Calculations on orthorhombic InAlSc3N5 (Imm2, orthorhombic) with DFT-LDA (remark: doubtful: it includes the strain energy of another functional's geometry) yield an energy of mixing from Sc3In2N5 and Sc3Al2N5 in the Immm structure of 10.18 meV/atom.